Computed values

Calculations on Co3Ni2 (space group P4/mmm) with PET-OMat-S (machine-learned potential) yield a bulk modulus of 182 GPa.